According to GGA-PBEsol, HfGeAs in P4/nmm has a ρ of 10.02 g cm⁻³ and an electronic DOS g(E<sub>F</sub>) of 0.34 per eV per atom.

At the r²SCAN level, Li<sub>3</sub>LaP<sub>2</sub> in P-3m1 shows a magnetic moment of 0.0 μB/atom.